Ti(NMe2)4 adsorbed on bare Ru(0001), adsorbed without dissociation, 0.99/nm² | r2SCAN+rVV10 | net Bader charge of the adsorbate: -0.11 e | Φ(with adsorbate) − Φ(without adsorbate): -1.94 eV
benzene adsorbed on bare Ge(100), with buckled dimers (p(2×2)), adsorbed without dissociation, 0.78/nm² | r2SCAN+rVV10 | net Bader charge of the adsorbate: -0.53 e | vacuum energy level shift on adsorption: -0.33 eV